DFT results

PBE predicts that BaScSn (space group P4/nmm) has an atomic volume of 34.5 A^3/atom.
r2SCAN gives LiSi11BO24 (space group C2) an atomic volume of 12.1 A^3/atom.